compound & symmetry & system & method & result \\
\hline
PtAgCu3 intermetallic & I4mm, no. 107 & neutral Pt-site vacancy, 45-atom supercell & r²SCAN & mean outward shift of the defect site's first shell of neighbours -0.059 Å; largest shift of a host atom 0.134 Å \\
Co3Ni intermetallic & Pmmn, no. 59 & - & optB88-vdW & density of states within about 0.2 eV of the Fermi level 0.725 states/eV per atom; spin polarisation near the Fermi level -56.15 %; largest spin moment on one atom 1.593 μB \\